Computed values

At the DD-r2SCAN + one-dimensional multiphonon theory with HSE06 coupling level, a silicon interstitial neighboring arsenic on a lattice site in Si (N↑ − N↓ equivalent to 1 μB at q = +2 and 0 μB at q = +1, higher-lying local minimum at q = +1) (remark: one charge is never the lowest (negative U); it has rearranged away from the named sites; the pair isn't bound at some charges; from an extrapolated curve; such values missed their lab check badly, and real capture can be far faster) shows a hole-capture cross section of the +1 charge state at 300 K, direct multiphonon process of 7.2e-17 cm².